## O2 interstitial in amorphous In-Zn oxide with a cation ratio of In:Zn = 1:1
DD-PBE0 results
remark: a learned potential made the glass; not checked against measurements, and a related check on crystals missed; the sites that gave a value needn't be typical
standard deviation over sites beside voids of the effective correlation energy U: 0.39 eV

## interstitial O2 in a-InGaZnO with In:Ga:Zn = 1:3:2
DD-PBE0 results
remark: a learned potential made the glass; not checked against measurements, and a related check on crystals missed
standard deviation over sites beside voids of the effective correlation energy U: 0.46 eV

## interstitial O2 in a-InGaZnO with In:Ga:Zn = 2:1:2
HISS results
remark: a learned potential made the glass; not checked against measurements, and a related check on crystals missed
standard deviation over sites beside voids of the effective correlation energy U: 0.24 eV

## interstitial O2 in a-InGaZnO with In:Ga:Zn = 3:2:1
HSE results
remark: a learned potential made the glass; not checked against measurements, and a related check on crystals missed
standard deviation over sites beside voids of the effective correlation energy U: 0.44 eV

## an interstitial O2 molecule in amorphous In-Ga-Zn oxide (In:Ga:Zn = 2:1:3)
HSE06 (relaxed in HSE06) results
remark: a learned potential made the glass; not checked against measurements, and a related check on crystals missed
standard deviation over sites beside voids of the effective correlation energy U: 0.38 eV

## O2 interstitial in amorphous In-Ga oxide with a cation ratio of In:Ga = 2:1
HISS results
remark: a learned potential made the glass; not checked against measurements, and a related check on crystals missed
standard deviation over sites beside voids of the effective correlation energy U: 0.61 eV

## O2 interstitial in amorphous In-Zn oxide with a cation ratio of In:Zn = 5:1
DD-PBE0 results
remark: a learned potential made the glass; not checked against measurements, and a related check on crystals missed
standard deviation over sites beside voids of the effective correlation energy U: 0.39 eV

## an interstitial O2 molecule in amorphous In-Ga-Zn oxide (In:Ga:Zn = 4:1:1)
HSE06 (relaxed in HSE06) results
remark: a learned potential made the glass; not checked against measurements, and a related check on crystals missed
standard deviation over sites beside voids of the effective correlation energy U: 0.38 eV